DFT results

bare wurtzite ZnO(10-10), surface Zn atom (bonded to 3 O, and to Cl of the adsorbate; 0.2 Å below the adsorbate-free surface's top heavy atom) beside the adsorbed product of the step Si2Cl6 → SiCl3* + SiCl3* (SiCl3 = trichlorosilyl), coverage 0.75 per nm² by HSE06 ΔSCF on r2SCAN+rVV10 geometries (remark: its lab check passed, but had no case like this; its calibration, in a metal, may not carry over; the product may have lower forms) -> Zn 2p3/2 binding energy (referenced to the vacuum level of the adsorbate-free surface, calibrated to one measured line) 1027.03 eV